First-principles data

Compound	Symmetry	Functional	Remark	Computed E_g [eV]
CNVZr	P3m1	r²SCAN	-	0.00
GeNiSi	F4̄3m	LDA	-	0.00
CaCdF₄	C2/m	HSE06@PBE	-	6.45
Cs₂Pt₃S₄	Fmmm	RPBE	doubtful: it relaxed to a cell whose proportions differ from the given one's by over 8%	1.65